First-principles data

| compound | symmetry | functional | volume [Å^3/atom] |
|---|---|---|---|
| Ta3Ni | P4/mmm | rev-vdW-DF2 | 16.2 |